Crystal  Theory  Computed band gap [eV]  expt.
periclase (MgO)  PBE0  6.94  band gap = 7.77 eV (rocksalt, 300 K)